[PBEsol] SrLi2Se2 (C2/c) (remark: without LO-TO splitting): highest Γ-point phonon frequency = 449 cm⁻¹